Calculated properties

## amorphous form of InGaZnO4, In atom (bonded to 4 O and 1 H; to 6 O without the defect; 1.85 Å from the defect) at interstitial H (charge -1; as H on metal; nearest metals Zn at 1.8 Å, In at 1.8 Å, In at 2.6 Å, In at 3.2 Å and Ga at 3.3 Å)
r2SCAN meta-GGA results
remark: such values missed their lab check, which had only other elements; a learned potential made the glass; usually not the lowest form at this charge; includes a lasting rearrangement of the glass
¹¹⁵In quadrupole coupling C_Q (eQV_zz/h): 148 MHz
asymmetry ηQ of the quadrupole coupling tensor: 0.85